{"compound": "α-cristobalite SiO2(101) with 4.9 single Si-OH groups per nm²", "system": "reaction O-Ru(C5H5)(CO)2* + H2O → O-Ru(OH)(CO)2* + CpH (co-reactant's ligand exchange; following O-H* + RuCpEt(CO)2 → O-Ru(C5H5)(CO)2* + C2H6; the grafted Ru is bonded to one O of the surface), 1.63 nm² cell", "method": "rev-vdW-DF2//r²SCAN+rVV10", "remark": "not checked against measurements", "E_ads of the unreacted molecule (negative = bound) [eV]": -0.63, "E_rxn (separated products vs. separated reactants) [eV]": 2.26, "energy of the separated products relative to the separated reactants, at the best site found [eV]": 1.50, "pre-desorption reaction energy, from separated reactants to adsorbed products [eV]": 0.59, "E_des of the gaseous product [eV]": 1.67}
{"compound": "Ge(100) (2×1) dimer surface, one OH and one H per dimer, OH on the same-side atom of successive dimers", "system": "reaction O-H* + BCl3 → O-BCl2* + HCl (first ligand exchange), 1.28 nm² cell", "method": "RPBE//r²SCAN+rVV10", "remark": "not checked against measurements", "E_ads of the unreacted molecule (negative = bound) [eV]": -0.25, "E_rxn (separated products vs. separated reactants) [eV]": -0.26, "pre-desorption reaction energy, from separated reactants to adsorbed products [eV]": 0.08, "E_des of the gaseous product [eV]": -0.34}
{"compound": "H/Si(001)-(2×1) with ε∥ = −3.0%", "system": "reaction Ge2H6(g) + H* → GeH3* + GeH4(g) (exchange with a surface group; the two bonds swap partners) at a surface Si atom, 2.22 nm² cell", "method": "rev-vdW-DF2//r²SCAN+rVV10", "remark": "not checked against measurements", "E_ads of the unreacted molecule (negative = bound) [eV]": -0.29, "E_rxn (separated products vs. separated reactants) [eV]": -0.16, "pre-desorption reaction energy, from separated reactants to adsorbed products [eV]": -0.32, "E_des of the gaseous product [eV]": 0.16}
{"compound": "H-covered Si(001)-2×1", "system": "reaction SiH3(g) + H* → SiH4(g) (abstraction by a radical) at a surface Ge atom next to Ge, 2.36 nm² cell", "method": "HSE06-D3(BJ)//r²SCAN+rVV10 with a ωB97M-V cluster correction", "remark": "not checked against measurements", "E_ads of the unreacted molecule (negative = bound) [eV]": -0.30, "E_rxn (separated products vs. separated reactants) [eV]": -0.92, "pre-desorption reaction energy, from separated reactants to adsorbed products [eV]": -1.21, "E_des of the gaseous product [eV]": 0.29}